Computed values

DFT-PBEsol gives the Σ3 (110) twist grain boundary in bcc Mo (0 K tensile test normal to the GB at fixed cross section, bicrystal model with 39 sites, 2.7 Å smallest width and 15 Å GB spacing, plane waves up to 450 eV, elongation relative to the clean bicrystal, tension positive) (remark: not fully relaxed) a σnn(ε = 19.5%) of 25.7 GPa and a σnn(ε = 21%) of 27.8 GPa.
DFT (r2SCAN) predicts that a defect-free single crystal of face-centered cubic Cu (mode I loading normal to (320) at 0 K, fixed cross-section, no shear, slip suppressed by the minimum cell size, tension positive) has a σnn(ε = 18%) of 20.0 GPa, a σnn(ε = 21%) of 21.0 GPa, a σnn(ε = 24%) of 21.6 GPa, a σnn(ε = 27%) of 21.8 GPa, a σnn(ε = 30%) of 22.0 GPa and a σnn(ε = 33%) of 22.1 GPa.
DFT-PBEsol predicts that the (10-13)[1-210] symmetric tilt grain boundary in hcp Ru (pulled along its normal at 0 K with the lateral lattice held, 44-site bicrystal 2.7 Å across at its narrowest with boundaries 13 Å apart, 450 eV cutoff, strain counted from the clean bicrystal's length, tension positive) has a σnn(ε = 12%) of 36.0 GPa.
DFT (r2SCAN) predicts that the Σ5 (310)[001] symmetric tilt grain boundary in CsCl-type NiAl (0 K tensile test normal to the GB at fixed cross section, bicrystal model with 112 sites, 5.7 Å smallest width and 13 Å GB spacing, plane waves up to 450 eV, elongation relative to the clean bicrystal, tension positive) (remark: not fully relaxed) has a σnn(ε = 16.5%) of 14.8 GPa, a σnn(ε = 18%) of 14.4 GPa and a σnn(ε = 24%) of 13.1 GPa.
DFT-PBEsol predicts that a defect-free single crystal of face-centered cubic Ag (mode I loading normal to (111) at 0 K, fixed cross-section, no shear, slip suppressed by the minimum cell size, tension positive) has a σnn(ε = 0%) of 0.0 GPa, a σnn(ε = 3%) of 4.8 GPa, a σnn(ε = 6%) of 8.6 GPa, a σnn(ε = 9%) of 11.4 GPa, a σnn(ε = 12%) of 13.4 GPa and a σnn(ε = 15%) of 14.6 GPa.
DFT-PBEsol predicts that interstitial P at the Σ7 (321)[-111] symmetric tilt grain boundary in bcc W (1 P atom per 0.38 nm² of GB, loaded normal to the GB at 0 K, lateral dimensions fixed, 60-site bicrystal, minimum width 5.5 Å, GB spacing 13 Å, strain relative to the clean bicrystal length, tension positive) (remark: not fully relaxed) has a σnn(ε = 21%) of 20.1 GPa and a σnn(ε = 24%) of 18.1 GPa.